Calculated properties

1. orthorhombic Ru₄Ni₂Pd₃ in Immm, #71: r²SCAN E_f 0.18 eV per atom
2. SeO2Cl2 in Fdd2, at 2 GPa: rev-vdW-DF2 (remark: doubtful) hole effective mass mh* harmonically averaged over directions 2.762 m_e
3. tetragonal Mn₂Pt₁₀AsP in I4/mmm, #139, ↑↓↑↓ spin stacking of (101) planes: r²SCAN theoretical density 16.58 g/cm^3, mean distance to the closest neighbouring atom 2.552 Å
4. trigonal SrAlGeH in P3m1, #156, +2% biaxial strain parallel to (10-10): SevenNet-0 (machine-learned potential) lowest optical phonon frequency at Γ (imaginary shown as negative) 78.03 cm⁻¹
5. trigonal SrCd₂As₂ in P-3m1, #164, +0.8% strain applied along the [0001] axis: LDA (remark: without LO-TO splitting) top zone-centre optical mode 182 cm⁻¹
6. C8O4Se2 in Pca21: r²SCAN+D3(BJ) hole effective mass mh* harmonically averaged over directions 1.697 m_e
7. monoclinic HfZr₂PdNi₃As₄ in Pm, #6: HSE computed band gap 0.00 eV
8. orthorhombic C₆H₅I₂N in P2₁2₁2₁, #19, +2% biaxial strain in (010), no Poisson relaxation: HSE06+D3(BJ) computed smallest valence-to-conduction band gap at the same k-point 3.811 eV